DFT results

r2SCAN with HSE06 band edges run on ZrO₂ (zirconium dioxide) (Pca2₁), point defect Co_Zr, optimal growth conditions for forming the defect finished: midgap formation energy = 0.94 eV